First-principles data

Calculations on La5Sn3 in I4/mcm with DFT (r2SCAN) yield a nearest neighbours (La–La) of 3.24 Å, a nearest neighbours (Sn–Sn) of 3.24 Å and a nearest neighbours (La–Sn) of 3.33 Å. With DFT (r2SCAN), we obtain for Y4Ni3Pt in Pmm2 a nearest neighbours (Ni–Ni) of 2.50 Å, a nearest neighbours (Ni–Pt) of 2.65 Å, a nearest neighbours (Y–Ni) of 2.83 Å and a nearest neighbours (Y–Pt) of 2.92 Å. Calculations on half-Heusler ZrRhSb with DFT (r2SCAN) yield a nearest neighbours (Rh–Sb) of 2.73 Å and a nearest neighbours (Zr–Rh) of 2.73 Å. With DFT (r2SCAN), we obtain for Sr3Zn3Si in C2/m a nearest neighbours (Zn–Si) of 2.57 Å, a nearest neighbours (Zn–Zn) of 2.67 Å and a nearest neighbours (Sr–Zn) of 3.18 Å. With r2SCAN+U, we obtain for MgCr2O6 in Amm2 a nearest neighbours (Cr–O) of 1.55 Å and a nearest neighbours (Mg–O) of 1.99 Å. With DFT (r2SCAN), we obtain for Y4FeAu in C2/c a nearest neighbours (Y–Fe) of 2.85 Å and a nearest neighbours (Y–Au) of 3.00 Å. With DFT (r2SCAN), we obtain for TiAuZn6 in P4/mmm a nearest neighbours (Au–Zn) of 2.70 Å, a nearest neighbours (Ti–Zn) of 2.70 Å and a nearest neighbours (Zn–Zn) of 2.70 Å. Calculations on Mg4PdSb in C2/c with DFT (r2SCAN) yield a nearest neighbours (Mg–Pd) of 2.63 Å and a nearest neighbours (Mg–Sb) of 2.94 Å. Calculations on KAg2NpBr8 in P-1 with r2SCAN+U yield a nearest neighbours (Ag–Br) of 2.62 Å, a nearest neighbours (Np–Br) of 2.77 Å and a nearest neighbours (K–Br) of 3.38 Å. With DFT (r2SCAN), we obtain for TiMnFeSn in F-43m a nearest neighbours (Mn–Sn) of 2.73 Å, a nearest neighbours (Ti–Fe) of 2.73 Å and a nearest neighbours (Ti–Mn) of 2.73 Å. With DFT (r2SCAN), we obtain for Hf2TiNi4As4 in Pm a nearest neighbours (Ni–As) of 2.32 Å, a nearest neighbours (Hf–As) of 2.59 Å and a nearest neighbours (Ti–As) of 2.65 Å. With DFT (r2SCAN), we obtain for Y6AsO12 in R-3 a nearest neighbours (As–O) of 1.88 Å and a nearest neighbours (Y–O) of 2.18 Å. Calculations on Mn3Pt12Al in P4/mmm with DFT (r2SCAN) yield a nearest neighbours (Pt–Al) of 2.74 Å, a nearest neighbours (Pt–Pt) of 2.74 Å and a nearest neighbours (Mn–Pt) of 2.76 Å. Calculations on RaLa2FeS5 in I4/mcm with DFT (r2SCAN) yield a nearest neighbours (Fe–S) of 2.28 Å, a nearest neighbours (La–S) of 2.85 Å and a nearest neighbours (Ra–S) of 3.41 Å. Calculations on La2PdPt3Ge4 in P-4m2 with DFT (r2SCAN) yield a nearest neighbours (Pt–Ge) of 2.50 Å, a nearest neighbours (Pd–Ge) of 2.55 Å and a nearest neighbours (La–Ge) of 3.29 Å. Calculations on KZnAsCl6 in P312 with r2SCAN+rVV10 yield a nearest neighbours (Zn–Cl) of 2.46 Å, a nearest neighbours (As–Cl) of 2.50 Å and a nearest neighbours (K–Cl) of 3.07 Å. Calculations on In3UBr7 in P1 with r2SCAN+U yield a nearest neighbours (U–Br) of 2.79 Å and a nearest neighbours (In–Br) of 3.00 Å. With r2SCAN+rVV10, we obtain for Rb2Li2SeS in P4mm a nearest neighbours (Li–S) of 2.57 Å, a nearest neighbours (Li–Se) of 2.63 Å, a nearest neighbours (Rb–Li) of 3.30 Å and a nearest neighbours (Rb–Se) of 3.40 Å. With DFT (r2SCAN), we obtain for Sr2HfTaO6 in Fm-3m a nearest neighbours (Ta–O) of 2.01 Å, a nearest neighbours (Hf–O) of 2.07 Å and a nearest neighbours (Sr–O) of 2.88 Å. Calculations on Pd2Pt4Ag in C2/m with DFT (r2SCAN) yield a nearest neighbours (Pt–Pt) of 2.73 Å and a nearest neighbours (Pd–Ag) of 2.77 Å. Calculations on BaSr2Fe2N4 in Immm with DFT (r2SCAN) yield a nearest neighbours (Fe–N) of 1.73 Å, a nearest neighbours (Sr–N) of 2.61 Å and a nearest neighbours (Ba–N) of 2.80 Å. With r2SCAN+rVV10, we obtain for TlAtCl4 in Fddd a nearest neighbours (At–Cl) of 2.59 Å and a nearest neighbours (Tl–Cl) of 3.26 Å. Calculations on CsCrN2 in Fd-3m with DFT (r2SCAN) yield a nearest neighbours (Cr–N) of 1.77 Å and a nearest neighbours (Cs–N) of 3.40 Å. With r2SCAN+U, we obtain for FeTiRuO6 in P-31c a nearest neighbours (Ru–O) of 1.95 Å, a nearest neighbours (Ti–O) of 1.95 Å and a nearest neighbours (Fe–O) of 2.03 Å.